First-principles data

ZrPt2S2Se4 (C2/m) / LDA / computed E_g (direct) 0.786 eV
SnSi₂Ge₃ (I4̄m2, #119) / PET-OMat-S (machine-learned potential) / modulus of rigidity (Hill average) 38.99 GPa / Hill Young's modulus E_H 96.06 GPa / elastic modulus C11 117.2 GPa / elastic modulus C12 21.29 GPa / elastic modulus C13 41.01 GPa / elastic modulus C33 96.53 GPa